Calculated properties

Within r2SCAN + spin-orbit coupling + Boltzmann transport with a constant mean free path, CaAuBi (space group #216) (at the r2SCAN equilibrium geometry) (remark: the same calculation in r2SCAN missed its lab check; without dispersion, so weakly bound layers or chains may lie too far apart) is found to have an effective carrier density derived from the magnitude of the averaged Hall coefficient at 295 K of 0.0828 ×10²² cm⁻³ and a μ_Hall/ℓ (T = 295 K, MFP ℓ in nm) of 8.49 cm2/V·s.

Within ωB97M-V//PBE0-D3(BJ), the gas-phase reaction W(OtBu)6 → W(OH)(OtBu)5 + Me2C=CH2 (remark: not checked against measurements) is found to have a reaction enthalpy ΔH_r at T = 298 K of 61.2 kJ/mol, a ΔG (298 K, 1 bar) of 0.0 kJ/mol, a ΔG (500 K, 1 bar) of -41 kJ/mol and a ΔG (700 K, 1 bar) of -83 kJ/mol.

Within hybrid DFT (HSE06), Al on Ga's site next to interstitial O in InGaZnO4 (space group P2/m) (Ga and Zn ordered in rows, charge +1, spin 1/2, about Cs symmetry, nucleus: In with 6 O at 2.09 to 2.27 Å, 3.01 Å from the atom with the most spin, mean of 2 alike) is found to have a NQCC of ¹¹⁵In of 187 MHz, a quadrupolar asymmetry parameter η_Q of 0.69, an atomic spin population (Voronoi partitioning) of 0.004 electrons, a spin-up minus spin-down s occupation in the atom's PAW sphere of -0.003 electrons and a N_d↑ − N_d↓ in the atom's PAW sphere of 0.007 electrons.

Within r2SCAN+rVV10, the reaction SiH3CH3(g) → SiH2CH3* + H* (dissociative adsorption) at two neighbouring rebonded atoms at a step's foot (bare Si and bare Si) on clean Si(001)-2×1 with rebonded SB steps (4.73 nm² cell) (remark: this method missed its lab check on barriers; other bonds change too; the steps were kept buckled, though a level form with spins is lower in some methods) is found to have an activation barrier from the adsorbed state of 0.29 eV.

A Si atom (bonded to N and 3 C; one of 2 alike) of intact adsorbed SiMe3(NHSiMe3) on bare cubic TaN(100), distorted (coverage 0.65 per nm²) was studied in r2SCAN ΔSCF on r2SCAN+rVV10 geometries (remark: not checked against measurements; the thin slab distorts; the surface is metastable, as it has a lower form; the slab is probably too thin, so it may be 0.4 eV off; at best metastable, as a reacted form is lower; the hole is probably overscreened in this small cell), where its core-level Si 2p3/2 binding-energy shift (relative to Si bonded to N and 3 C in gaseous SiMe3(NHSiMe3), after adding the adsorbate-free surface's work function) equals -0.09 eV and its final-state (screening) part of the Si 2p3/2 shift (relative to Si bonded to N and 3 C in gaseous SiMe3(NHSiMe3), after adding the adsorbate-free surface's work function) equals -1.68 eV.

Within LAK, F on O's site in a stack of amorphous Al2O3 between W(110) electrodes with 6.2 more O per nm² (8.6 Å from the electrode's outer plane at interface 1, in the amorphous Al2O3, at a site bonded to 3 Al, 8.8×10¹³ per cm²) (remark: one site in one model; a lone defect's would differ; not checked against measurements) is found to have a defect formation energy at the electrode Fermi level, referenced to F2 and O2 molecules of 0.83 eV.

Zn solute substituting for Rh at the 60° dislocation with Burgers vector 1/2⟨110⟩ in rhodium (space group #225) (Burgers vector b = 1/2⟨110⟩, ξ = ⟨110⟩, glide on (111), linear defect density of 1 per 8.0 Å) was studied in RPBE on PBEsol geometries (remark: the same calculation in r2SCAN missed its lab check in other metals), where its dislocation binding energy E_b (E_b > 0 means attraction) equals 0.24 eV.

Within PBE0-D3(BJ)//ωB97X-D3(BJ), gaseous CH2NH2 (name: aminomethyl radical) (remark: not checked against measurements) is found to have an ionisation energy (vertical) of 7.17 eV.

gaseous InCl2(NHtBu)⁺ (doublet, cation of: (tert-butylamido)dichloroindium) was studied in ωB97X-D3(BJ) (remark: the ion is at best metastable), where its net atomic charge of indium in the Hirshfeld scheme equals 0.75 e, its Hirshfeld atomic charge of each Cl equals -0.14 e, its Hirshfeld charge on the tert-butylamido ligand equals 0.53 e, its Hirshfeld N_α − N_β for the In atom equals 0.02, its spin population (Hirshfeld) of each chlorine atom equals 0.00 and its Hirshfeld spin population on the tert-butylamido ligand equals 0.97.

Within r2SCAN+rVV10, a surface Mo atom (bonded to H, O and 10 Mo, and to S of the adsorbate; 1.1 Å below the adsorbate-free surface's top heavy atom) beside reacted H2S (split into SH (on Mo) and H (on Mo)) on Mo(110), with half a layer of O in threefold hollows (2×1) (coverage 0.89 per nm²) (remark: other products may be lower) is found to have a Mo–H bond length of 1.86 Å, a Mo–O bond length of 2.11 Å, a lower end of the Mo–Mo bond-length range of 2.65 Å, a largest bond length d(Mo–Mo) of 3.24 Å and a Mo–S(ads) bond length of 2.50 Å.

The reaction Si-CH3 + HBr → Si-Br + CH4 of one molecule with one Si-CH3 bond in a-SiCN:H (39 at.% H, Si36N22C28H54) (reactant complex at a single typical site: bond length 1.86 Å, Si under attack with 2 N and 2 C neighbors, departing C with 3 H and 1 Si neighbors at 110°, 111° and 112° to the bond) was studied in r2SCAN+rVV10 (remark: the glass is a bond-switching model), where its Si–C distance for the scissile bond (attacked to departing atom) equals 1.86 Å, its d(Si–Br) between the attacked atom and the Br from the molecule equals 4.29 Å, its distance between the Br of the molecule and the transferred H equals 1.44 Å and its separation between the departing carbon and the hydrogen being transferred equals 3.15 Å.

the gas-phase reaction CrO2Cl2 + NH3 → CrO2Cl(NH2) + HCl was studied in transition-state theory on r2SCAN-D4//PBE0-D3(BJ) (remark: not checked against measurements; the barrier from the reactants' complex may be much higher), where its log10 of the pseudo-first-order rate constant in s⁻¹ at 100 Pa of co-reactant and 200 °C equals -4.3, its log10 of the pseudo-first-order rate constant in s⁻¹ at 100 Pa of co-reactant and 300 °C equals -3.0 and its log10 of the pseudo-first-order rate constant in s⁻¹ at 100 Pa of co-reactant and 400 °C equals -2.1.

the gas-phase dissociative ionization e⁻ + Ti(NMe2)(OH)3 → Ti(OH)3⁺ + NMe2 + 2 e⁻ was studied in B2GP-PLYP-D3(BJ)//ωB97X-D3(BJ) (remark: not checked against measurements), where its thermochemical onset at 0 K equals 10.43 eV.

Within HSE06 on r2SCAN geometries, a Zn atom (bonded to 4 O; 2.48 Å from the defect) at interstitial H (charge -1; as a hydroxyl; nearest metals Zn at 2.4 Å, Zn at 2.5 Å, Zn at 2.5 Å, Ga at 2.7 Å and In at 2.8 Å) in amorphous In-Ga-Zn-O (In:Ga:Zn = 5:1:6) (remark: such values missed their lab check; a learned potential made the glass; it may ionize in a larger cell; metals trap two of the electrons, and in HSE06 such forms are almost never as stable as charge +1; includes a lasting rearrangement of the glass) is found to have a C_Q(⁶⁷Zn) of 24.7 MHz.

Within ωB97M-V with measured sublimation enthalpies and rev-vdW-DF2's formation energy of the solid, the reaction 1/2 [Cu(iPr-amd)]2(g) + 2 Al(C2H5)3(g) → CuAl(s) + Al(iPr-amd)(C2H5)2(g) + 4 C2H4(g) + 2 H2(g) (iPr-amd: N,N'-diisopropylacetamidinate) (remark: this method missed its lab check) is found to have a ΔH_r at 298 K of 0.78 eV.

Within optB88-vdW//rev-vdW-DF2, the bond scission of adsorbed SiBrN(CH3)2 that gives N(CH3)2* and SiBr* on the Si-terminated (110) surface of Mo3Si (remark: the same calculation in rev-vdW-DF2 missed its lab check) is found to have an activation energy from the adsorbed reactant of 0.81 eV.

MoO2Cl2 adsorbed on a full inhibitor layer of butanethiol (bound by BuSH + OH* → C4H9S* + H2O; 3.1 per nm²), less one molecule per cell, on amorphous Ta2O5 with 4.7 OH/nm² (1.27 nm² periodic slab model) was studied in transition-state theory on HSE06-D3(BJ)//r2SCAN+rVV10 (remark: not checked against measurements; one patch of a glass that a learned potential made; the slab has a lower form; with estimated vibrations), where its Arrhenius E_a for molecular desorption at 400 °C equals 1.13 eV, its log10 of the rate constant for non-dissociative desorption in s⁻¹ at 250 °C equals 6.7, its log10 of the rate constant for non-dissociative desorption in s⁻¹ at 400 °C equals 9.1 and its log10 of the rate constant for non-dissociative desorption in s⁻¹ at 550 °C equals 10.6.

Within r2SCAN molecular dynamics, one impact of a neutral 5 eV Ar atom on graphite cut parallel to the (0001) plane (45° off normal, 0 K slab, initial line of flight 1.42 and 0.43 Å from two outermost-layer C atoms) (remark: not checked against measurements; one trajectory, not a mean) is found to have a number of ruptured substrate bonds in the final configuration of 0.00.

Within transition-state theory on rev-vdW-DF2//r2SCAN+rVV10 (no better than guessing on published processes), the initial uptake of MoCl5 after the inhibitor bis(dimethylamino)dimethylsilane (100 Pa; a layer with a one-molecule gap in each cell wherever it stays) on bare copper(111) versus amorphous SiO2, OH coverage 4.1 nm⁻² (precursor supplied at 10 Pa) (remark: this method missed its lab check on sticking probabilities; first steps on ideal surfaces, not a film's selectivity; one patch of a glass that a learned potential made; the slab has a lower form; this approach missed its lab check on selectivity) is found to have a log10 of the uptake rate ratio of Cu(111) to SiO2 at 250 °C of 6.9.

PdAl2 (space group #225) was studied in r2SCAN + spin-orbit coupling + Boltzmann transport (remark: the same calculation in r2SCAN missed its lab check), where its λ_mfp at 295 K, from ρλ/ρ_e-ph equals 12.4 nm and its current-weighted electron MFP at 295 K equals 13.1 nm.

Within optB86b-vdW, an antiparallel bilayer of HfS2 on H-MoTe2 midway between AbA BaC and AbA CbA stacking (stacking order: bottom → top, anions: uppercase, in-plane lattices: strained to match) (remark: not checked against measurements; rough, as the gap is nearly or fully closed) is found to have an electrostatic potential difference (vacuum above minus vacuum below) of -310.9 mV.

Substitutional nitrogen on the oxygen site neighboring substitutional gallium on the silicon site in quartz (silica) (space group #154) (charge -1, spin 1/2, about C1 symmetry, nucleus: O with 2 Si at 1.61 to 1.63 Å, 2.68 Å from the atom with the most spin) was studied in DD-PBE0 on HSE06 geometries, where its ¹⁷O A_iso equals -6.23 MHz, its oxygen-17 anisotropic hyperfine constant b, defined by A∥ = a + 2b equals -5.57 MHz, its oxygen-17 quadrupole coupling constant (QCC) equals -5.29 MHz and its atomic spin population (Voronoi partitioning) equals 0.029 electrons.

Within PBEsol on r2SCAN+rVV10 geometries, a slab model of the tetragonal HfO2 (100) surface (P42/nmc, free-standing, 8 cation layers) (uncapped and unpassivated, modeled in a 1×2 cell, hkl referred to a 3.6 × 3.6 × 5.2 Å unit cell) (remark: not checked against measurements) is found to have a ΔE_bulk of the parent phase relative to the m-phase (P21/c) of 134.8 meV per cation.

An O atom (bonded to 3 Ga at 1.81 to 2.05 Å) in Ga2O3 in the amorphous state (defect-free, melt-quenched sample 1) was studied in r2SCAN with semicore states (remark: such values missed their lab check; a learned potential made the glass), where its ¹⁷O QCC (C_Q) equals 5.28 MHz.

A substitutional hafnium impurity in gold (space group #225) was studied in PBEsol + defect scattering theory, where its dilute-limit defect resistivity per at.% equals 10.2 μΩ cm per at.%.

Within transition-state theory on optB88-vdW//r2SCAN+rVV10, the reaction O-H* + Ru(EtCp)2 → O-Ru(EtCp)* + EtCpH (Ru(EtCp)2 = bis(ethylcyclopentadienyl)ruthenium) at a full inhibitor layer of bis(dimethylamino)dimethylsilane (bound by SiMe2(NMe2)2 + H* → SiC4H12N* + C2H7N; 2.3 per nm²), less one molecule per cell, on hydroxylated m-ZrO2(-111) with 4.5 bridging OH/nm² (1.33 nm² supercell, gas pressure 10 Pa) (remark: not checked against measurements; with estimated vibrations) is found to have a common logarithm of the net per-site reaction rate in s⁻¹ at 150 °C, competition from other reactions ignored of -17.7, a common logarithm of the net per-site reaction rate in s⁻¹ at 250 °C, competition from other reactions ignored of -13.7 and a common logarithm of the net per-site reaction rate in s⁻¹ at 350 °C, competition from other reactions ignored of -11.8.

wurtzite AlN with Ca on 16.7% of the cation sites and V on 8.33% of the cation sites (stress-free, one quasi-random Al36Ca8V4N48 cell) was studied in HSE06 on r2SCAN+rVV10 geometries (remark: this method missed its lab check), where its computed VBM–CBM gap (counting any defect levels) equals 1.71 eV.

O vacancy with added S near the amorphous HfO2/amorphous InGa3Zn2O8 interface (0.2 Å from interface 1 on the amorphous HfO2 side) was studied in DFT (r2SCAN) (remark: one site in one model; a metastable level in HSE06; the glass itself may hold the carrier; includes a wider rearrangement of the stack; its depth differs with its charge; the same calculation in HSE06 missed its lab check), where its +3/+2 CTL referenced to the VBM of amorphous InGa3Zn2O8 equals 0.95 eV.

RuO3* → RuO2* + O* on Ru(0001) precovered with 9.8 O/nm² (periodic surface cell of 1.02 square nanometres) was studied in RPBE//rev-vdW-DF2 (remark: this method puts whole depositions too far uphill), where its energy of reaction with all species adsorbed separately equals -0.46 eV.

Within transition-state theory with Eckart tunneling on PBE0-D3(BJ)//ωB97X-D3(BJ), Co(CO)2(NO) + H2O → CoH(OH)(CO)2(NO) (gas phase, oxidative addition) (remark: the same calculation in ωB97M-V missed its lab check on rates; spin-contaminated; may be far slower at low pressure) is found to have a log10(k_∞/cm³ molecule⁻¹ s⁻¹) at 100 °C of -33.9, a log10(k_∞/cm³ molecule⁻¹ s⁻¹) at 200 °C of -29.5, a log10(k_∞/cm³ molecule⁻¹ s⁻¹) at 300 °C of -26.6 and a log10(k_∞/cm³ molecule⁻¹ s⁻¹) at 400 °C of -24.5.

Within PBE0-D3(BJ)/SMD//B3LYP-D4 with no outer waters, the displacement of 2 H2O from aqueous [In(H2O)6]³⁺ by one C2H6O7P2²⁻ ion to form [In(C2H6O7P2)(H2O)4]⁺ (ligand, in any protonation state: 1-hydroxyethane-1,1-diphosphonate) (remark: the same calculation in ωB97M-V/SMD missed its lab check; the method's mean absolute error on like measurements is 8.8 log units) is found to have a log K for binding at 25 °C of 22.7.

Within ωB97M-V/SMD//B3LYP-D4, the second intermediate in the aqueous cleavage of the Ge-O bond of Ge(GeH3)3-OH (a cluster model of germanium) by HF2⁻ (3 further explicit waters, etchant at 1 mol/L, associative path; at this point: adduct) is found to have a Ge(central)–O(leaving) Wiberg index of 0.53, an IAO partial charge of the central Ge of 0.44 e, an IAO charge on the leaving O of -0.81 e and a Wiberg bond index (WBI) for the new Ge-F bond of 0.16.